Calculated properties

RPA@PBEsol//r2SCAN+rVV10 run on HfCl4 adsorbed on GaN(0001) with NH2 on 3/4 of the top Ga atoms and NH3 on the remaining 1/4, 0.95 intact molecules per nm² (remark: not checked against measurements; the slab has an unscreened polarization field) finished: adsorption energy (negative if bound) = -1.42 eV
r2SCAN+rVV10 run on HBr adsorbate on a clean AlN(10-10) substrate, 1.08 intact molecules per nm² (remark: not checked against measurements; at best metastable, as a reacted form is lower in r2SCAN+rVV10) finished: adsorption energy (negative if bound) = -0.76 eV
r2SCAN+rVV10 run on SiH(NMe2)3 adsorbed on amorphous SiO2 with 4.1 Si-CH3 per nm², 0.69 intact molecules per nm² (remark: not checked against measurements; one small patch, and a learned potential made the glass) finished: adsorption energy (negative if bound) = -0.66 eV
rev-vdW-DF2//r2SCAN+rVV10 run on SiHCl3 adsorbed on amorphous Si3N4 with 4.3 NH2 and 4.3 NH per nm², coverage 0.86 per nm², intact (remark: not checked against measurements; one small patch, and a learned potential made the glass; the surface is metastable, as it has a lower form) finished: adsorption energy (negative if bound) = -0.72 eV
r2SCAN+rVV10 run on Ta(NtBu)(NEt2)3 adsorbed on bare monoclinic HfO2(-111), 0.57 intact molecules per nm² (remark: not checked against measurements) finished: adsorption energy (negative if bound) = -2.84 eV
rev-vdW-DF2//r2SCAN+rVV10 run on B(OiPr)3 adsorbed on hydroxylated α-Al2O3(0001), with 15.3 bridging OH per nm², 0.73 intact molecules per nm² (remark: not checked against measurements) finished: adsorption energy (negative if bound) = -0.82 eV
r2SCAN+rVV10//rev-vdW-DF2 run on CH2CHCHCH2 adsorbed on Al-terminated θ-CuAl2(001) (remark: the same calculation in rev-vdW-DF2 missed its lab check) finished: adsorption energy (negative if bound) = -1.95 eV, formation energy (against CH4(g) and H2(g)) = 3.39 eV
RPBE-D3//r2SCAN+rVV10 run on C2H6 adsorbed on a freestanding MoS2 monolayer with one S vacancy per 16 top-layer S sites, 0.72 intact molecules per nm² (remark: not checked against measurements) finished: adsorption energy (negative if bound) = -0.29 eV
optB88-vdW//rev-vdW-DF2 run on Al(CH3CH(CH2)CH3)2(EtCp) adsorbed on Al/Ir-terminated IrAl(110) (remark: the same calculation in rev-vdW-DF2 missed its lab check) finished: adsorption energy (negative if bound) = -3.11 eV, formation energy (against Al(s), CH4(g) and H2(g)) = 8.71 eV
r2SCAN+rVV10 run on aniline adsorbed on bare anatase TiO2(101), 0.86 intact molecules per nm² finished: adsorption energy (negative if bound) = -1.46 eV
rev-vdW-DF2 run on CpH adsorbed on Mo(111) (remark: this method missed its lab check) finished: adsorption energy (negative if bound) = -2.31 eV, formation energy (against CH4(g) and H2(g)) = 3.69 eV
r2SCAN+rVV10 run on SiMe2Cl2 adsorbed on bare C54-TiSi2(001), 0.64 intact molecules per nm² (remark: not checked against measurements; the thin slab distorts; the surface is metastable, as it has a lower form; at best metastable, as a reacted form is lower in r2SCAN+rVV10) finished: adsorption energy (negative if bound) = -0.90 eV
RPBE-D3//r2SCAN+rVV10 run on WF6 on a fluorinated bixbyite In2O3(111) slab with 3.4 F in bridging sites per nm², 0.56 intact molecules per nm² (remark: not checked against measurements; at best metastable, as a reacted form is lower in r2SCAN+rVV10; a bond of the surface opens) finished: adsorption energy (negative if bound) = -0.35 eV
HSE06-D3//r2SCAN+rVV10 run on AlMeCl2 adsorbed on bare Ge(100), with buckled dimers (p(2×2)), coverage 0.78 per nm², intact (remark: the same calculation in r2SCAN+rVV10 missed its lab check; counts from the monomer, though the vapour can be largely dimers) finished: adsorption energy (negative if bound) = -1.79 eV
HSE06-D3//r2SCAN+rVV10 run on ZnMe2 adsorbed on Si(111), with one H on each top Si atom, 0.87 intact molecules per nm² (remark: not checked against measurements) finished: adsorption energy (negative if bound) = -0.35 eV
ωB97M-V//r2SCAN+rVV10 run on trimethyl(pyrrolidino)silane adsorbed on Si0.5Ge0.5(100)-(2×1), with one H on each dimer atom, 0.82 intact molecules per nm² (remark: not checked against measurements; one random arrangement of the alloy) finished: adsorption energy (negative if bound) = -0.62 eV
rev-vdW-DF2 run on AsEt3 adsorbed on bare Cu(111), coverage 0.67 per nm², intact (remark: the same calculation in r2SCAN+rVV10 missed its lab check) finished: adsorption energy (negative if bound) = -1.46 eV
rev-vdW-DF2 run on AlH2(acac) surface species on the (111) facet of Ir, acac: acetylacetonate (remark: this method missed its lab check; a bond is so stretched that an adsorbate may be little more than its pieces) finished: adsorption energy (negative if bound) = -3.81 eV, formation energy (against Al(s), CH4(g), H2O(g) and H2(g)) = 0.43 eV
rev-vdW-DF2 run on F adatom on clean Al(111), surface coverage 0.91 /nm² (remark: the same calculation in r2SCAN+rVV10 missed its lab check) finished: adsorption energy (negative if bound) = -5.35 eV, adsorption energy (against half a free F2 molecule) = -4.17 eV
ωB97M-V//r2SCAN+rVV10 run on MeOH adsorbed on amorphous Si2N2O with 1.7 NH2, 3.4 OH and 3.4 NH per nm², 0.85 intact molecules per nm² (remark: not checked against measurements; one small patch, and a learned potential made the glass; the surface is metastable, as it has a lower form) finished: adsorption energy (negative if bound) = -0.88 eV
rev-vdW-DF2 run on CoCp(CO)2 adsorbed on bare Rh(111), 1.01 intact molecules per nm² (remark: the same calculation in r2SCAN+rVV10 missed its lab check; at best metastable, as a reacted form is lower in r2SCAN+rVV10) finished: adsorption energy (negative if bound) = -2.88 eV
RPBE-D3//r2SCAN+rVV10 run on SiH(NMe2)3 adsorbed on fluorinated wurtzite ZnO(10-10), with 11.9 F per nm², 0.75 intact molecules per nm² (remark: not checked against measurements; the surface is metastable, as it has a lower form; a bond of the surface opens) finished: adsorption energy (negative if bound) = -1.50 eV
RPBE//rev-vdW-DF2 run on CO2/W(110) (remark: the same calculation in rev-vdW-DF2 missed its lab check) finished: adsorption energy (negative if bound) = -0.70 eV, formation energy (against H2O(g), CH4(g) and H2(g)) = 1.32 eV
vdW-DF2 run on TiI4 adsorbed on the clean Co(0001) surface, 1.19 intact molecules per nm² (remark: the same calculation in r2SCAN+rVV10 missed its lab check; partly dissociated, with a bond stretched by over 18%) finished: adsorption energy (negative if bound) = -2.18 eV